[RPBE at r2SCAN's lattice] diamond cubic silicon, substitutional boron (BSi), charge -1, Td symmetry, local vibrational mode: the only one, 3-fold degenerate: harmonic wavenumber (64-site cell, one k-point) = 624 cm-1
[rev-vdW-DF2] α-cristobalite SiO2(101) with 4.9 single silanols per nm², band of the bend of OH bonded to Ru and Si (one mode per cell) at the reacting site after the step O-H* + RuCp2 → O-Ru(C5H5)* + CpH, 1.6 nm² cell (remark: such values missed their lab check in r2SCAN+rVV10; the product may have lower forms): harmonic wavenumber = 956 cm-1
[r²SCAN] β-Si3N4 (P63/m), Al on Si's site next to interstitial H, charge 0, C1 symmetry, local vibrational mode: the 3rd highest of 5, a bend or wag of H across its bond to N: harmonic wavenumber = 1239 cm-1, harmonic wavenumber (¹⁵N in place of ¹⁴N at an N 1.06 Å from the defect's H) = 1238 cm-1